ordered Hf0.5Zr0.5O2 [Pc], Mg(Hf)–H(i), polar orthorhombic phase, Hf and Zr in alternate (001) planes, charge 0, spin 1/2, about C1 symmetry, nucleus: O with 2 Hf at 2.02 to 2.22 Å and 1 Zr at 2.17 Å, 2.59 Å from the atom with the most spin | hybrid DFT (HSE06) (remark: this charge is never the stable one) | l = 1 component of the spin population in the atom's PAW sphere: 0.064 electrons
monoclinic ZrO2, Ir(Zr) defect, charge 0, spin 1/2, about C1 symmetry, nucleus: O with 1 Ir at 1.94 Å and 2 Zr at 2.07 to 2.19 Å, 1.94 Å from the atom with the most spin | hybrid DFT (HSE06) | l = 1 component of the spin population in the atom's PAW sphere: 0.063 electrons
alpha-Al2O3 [R-3c], Y on Al's site next to interstitial O, charge +2, spin 1, about C1 symmetry, nucleus: O with 1 O at 1.38 Å and 3 Al at 1.88 to 2.04 Å, 5.26 Å from the atom with the most spin | hybrid DFT (HSE06) | l = 1 component of the spin population in the atom's PAW sphere: 0.037 electrons
monoclinic HfO2, C(O)–Sr(Hf), charge -1, spin 1/2, on the O site with 3 Hf at a mean 2.08 Å, about C1 symmetry, nucleus: O with 3 Hf at 2.06 to 2.09 Å, 2.75 Å from the atom with the most spin | hybrid DFT (HSE06) | l = 1 component of the spin population in the atom's PAW sphere: 0.022 electrons
monoclinic Ga2O3, Sn(Ga)–Vac(Ga), charge -1, spin 1/2, on the Ga site with 4 O at a mean 1.84 Å and the Ga site with 4 O at a mean 1.84 Å, about Cs symmetry, nucleus: O with 3 Ga at 1.86 to 2.04 Å, 2.73 Å from the atom with the most spin, mean of 2 alike | hybrid DFT (HSE06) (remark: this charge is never the stable one) | l = 1 component of the spin population in the atom's PAW sphere: 0.024 electrons
wurtzite AlN [P6_3mc], Be(Al)–Vac(N), charge -1, spin 1/2, about Cs symmetry, nucleus: N with 4 Al at 1.88 to 1.91 Å, 1.91 Å from the atom with the most spin, mean of 2 alike | hybrid DFT (HSE06) | l = 1 component of the spin population in the atom's PAW sphere: 0.014 electrons
HfSiO4 [I41/amd], Si on Hf's site next to a vacancy of Hf, charge -1, spin 1/2, about C1 symmetry, nucleus: O with 1 Si at 1.70 Å and 1 Hf at 2.36 Å, with the most spin | hybrid DFT (HSE06) | l = 1 component of the spin population in the atom's PAW sphere: 0.696 electrons
wurtzite GaN [P63mc], Mn on Ga's site next to Si on Ga's site, charge +1, spin 2, about Cs symmetry, nucleus: N with 1 Mn at 1.94 Å and 3 Ga at 1.95 to 1.98 Å, 1.94 Å from the atom with the most spin | hybrid DFT (HSE06) | l = 1 component of the spin population in the atom's PAW sphere: -0.058 electrons